At the GGA-PBEsol level, the band of the symmetric C-H stretch of CH3 bonded to C (the lower in wavenumber of 2 such; one mode per cell) at the reacting site before the step (O)2Hf(NEtMe)2* + H2O → (O)2Hf(NEtMe)(OH)* + HNEtMe (earlier: Hf(NEtMe)4 binds at O-H and loses NEtMe as HNEtMe, then the grafted group loses NEtMe as HNEtMe to another O-H) on a-SiO2 terminated by OH at an areal density of 4.1 nm⁻² (lateral cell size 1.5 nm²) (remark: one small patch, and a learned potential made the glass) shows a ⟨d⟩ of the stretching bonds of 1.108 Å.